Calculated properties

* ilmenite cadmium metastannate(0001) slab (R-3, no. 148), film 19.7 angstroms in thickness: DFT (LDA) surface energy γ 0.74 J m⁻²
* monoclinic PdPtTe4(010) slab (P21/c, no. 14), film 10.2 angstroms in thickness: DFT (LDA) (remark: doubtful: it includes the strain energy of another functional's geometry) surface energy γ 0.65 J m⁻²